r2SCAN-D4//ωB97X-D3(BJ) gives the homogeneous gas reaction in which IrH(CO)4 and SiH2Cl2 swap ligands to yield IrCl(CO)4 and SiH3Cl (remark: not checked against measurements) a heat of reaction ΔH at 298 K of 103.1 kJ mol⁻¹. one-shot HSE06 on r2SCAN+rVV10 orbitals and geometries predicts that a free-standing (100) film of 4 cation layers cut from polar orthorhombic (Pca21) Hf0.5Zr0.5O2 (polar axis c, Hf and Zr in alternate planes, in-plane lattice relaxed, with areas as cut, bare, faces named by its polarization as cut) (remark: not checked against measurements; the film left that phase as it relaxed, and what it became depends on the search) has a surface excess energy per unit area relative to the parent crystal, averaged over both sides of 0.922 J/m2 and an excess energy over the monoclinic bulk crystal (space group P21/c) of 432.9 meV per cation. ωB97M-V/SMD//B3LYP-D4 gives the aqueous cleavage of the Si-O bond of Si(OPO(OH)2)(OSiH3)2-OSiH3 (a cluster model of SiO2) by HF2⁻ (3 further explicit waters, etchant at 1 mol/L, associative path) (remark: this method missed its lab check) a product complex (PC) electronic energy relative to infinitely separated reactants of -86.4 kJ mol⁻¹. PBEsol predicts that a substitutional Co impurity at the Al site (Co(Al)) in C16 copper dialuminide (remark: not checked against measurements) has a formation energy relative to the unstrained crystal at -1.5% hydrostatic volume strain of -89 meV, a formation energy relative to the unstrained crystal at +1.5% hydrostatic volume strain of 86 meV, a change in defect formation energy at +2% biaxial strain in the (001) plane of -31 meV, a change in defect formation energy at -1% strain under uniaxial stress along [100] of -11 meV and a change in defect formation energy at +1% strain under uniaxial stress along [100] of -2 meV. r2SCAN on HSE06 geometries gives the Al–H complex (Al(Si)–H(i)) in beta-silicon nitride (P63/m) (charge -1, spin 1/2, about Cs symmetry, nucleus: N with 2 Si at 1.70 Å and 1 Al at 1.84 Å, 2.37 Å from the atom with the most spin) (remark: this charge is never the stable one) a spin density integrated over the atom's Voronoi cell of 0.070 electrons. DD-PBE0 on HSE06 geometries predicts that a Si vacancy (V(Si)) in 3C-silicon carbide (F-43m) (3C polytype, charge -1, spin 3/2, about Td symmetry, nucleus: Si with 4 C at 1.88 to 1.89 Å, 4.73 Å from the atom with the most spin, mean of 12 alike) has a spin density integrated over the atom's Voronoi cell of -0.001 electrons. RPBE//rev-vdW-DF2 gives the dissociation of Al(acac)* into Al* and acac* on Ru(10-15) (acac: acetylacetonate) (remark: this method puts whole depositions too far uphill) a ΔrE for separately adsorbed species of 0.33 eV. rev-vdW-DF2//r2SCAN+rVV10 predicts that the reaction RuO4 → RuO4* (between the inhibitors) at a full inhibitor layer of benzenethiol (bound by PhSH → C6H5S* + ½ H2; 5.4 per nm²), less one molecule per cell, on bare Cu(111) slab (1.48 nm² cell) (remark: not checked against measurements; the adsorbed precursor is ionized, so this holds only at about one per cell; the inhibitors move aside, over an unknown barrier; the top may be a constrained point on the way into the layer) has an activation energy Ea referenced to the adsorbed state of 0.93 eV. r2SCAN gives heavily aluminum-doped 4H-SiC (P6_3mc) with 0.781% silicon-site substitution (3.8×10²⁰ cm⁻³) (periodic array of neutral dopants, site beside 4 C (hexagonal), at the undoped r2SCAN lattice, site symmetry 3m, no spin-orbit coupling) (remark: the same calculation in HSE06 missed its lab check; another form is close in energy, and other methods may prefer it) a theoretical doped-minus-undoped band gap difference using the host-like band edges of -0.041 eV. rev-vdW-DF2 predicts that the surface reaction Rh(CH2CHCH2)3_ads → Rh(CH2CHCH2)2(CH2CHCH)_ads + H_ads on Rh(111) with 5.1 × 10¹⁴ cm⁻² of preadsorbed O (1.57 nm² cell) has a length of the breaking C-H bond in the transition state of 1.66 angstrom, a magnitude of the TS imaginary frequency with the slab atoms held fixed of 745 cm-1, a net QTAIM charge on the adsorbate in the transition state of 0.38 e and a zero-point energy contribution to the forward activation barrier of -0.16 eV. r2SCAN on PBEsol geometries predicts that B randomly substituted for Si in nickel disilicide (NiSi2) (Fm-3m) (12.1 per 100 lattice sites, or 18% of the Si sites) has a DOS at EF of 0.17 states/(eV atom). rev-vdW-DF2//r2SCAN+rVV10 predicts that the reaction [C2H3O2]* + MoF6 → F* + [C2H3O2]MoF5* at a full inhibitor layer of acetic acid (bound by AcOH → C2H3O2* + ½ H2; 5.6 per nm²) on clean TiN(100) (1.78 nm² cell) (remark: not checked against measurements; from a constrained structure, not a true saddle) has an apparent barrier (transition state vs. separated reactants) of -0.44 eV. r2SCAN gives interstitial C diffusion in vanadium (V) (Im-3m) (at the highest saddle for diffusion in three dimensions, C next to 8 V) (remark: run without spin, though r2SCAN would give the crystal moments) a closest C-V contact of 1.97 angstrom, a distance from C to the nearest ideal V lattice site of 1.67 angstrom and a C jump distance of 1.49 angstrom. r2SCAN+rVV10 gives MoF6 adsorbed on a full inhibitor layer of acetic acid (bound by AcOH → C2H3O2* + ½ H2; 7.4 per nm²), less one molecule per cell, on bare W(110) slab (1.48 nm² cell) (remark: not checked against measurements; the adsorbed precursor is ionized, so this holds only at about one per cell) an adsorption energy of the intact molecule, negative when bound of -1.99 eV. scalar-relativistic r2SCAN predicts that the isolated neutral Sb–Ba diatomic system (lowest electronic state found, relative to the separate atoms) (remark: not checked against measurements) has an interaction energy ΔE_int at 2.4 Å of -0.263 eV and an interaction energy ΔE_int at 2.6 Å of -1.388 eV. ωB97M-V/SMD//B3LYP-D4 gives aqueous-phase Si–C scission by HF in the Si(OH)2F-CH2SiH3 cluster model of SiC or SiCO (3 further explicit waters, etchant at 1 mol/L, direct path with no adduct) (remark: this method missed its lab check) a free energy of activation ΔG_act (25 °C, max. rise from reactants or any prior minimum) of 152.7 kJ mol⁻¹, a log10(k_Eyring/s⁻¹) per bond at 25 °C with 1 mol/L etchant of -14.0 and a log_10 of the per-bond second-order Eyring rate constant (M⁻¹ s⁻¹) at 25 °C in the dilute limit of -14.0.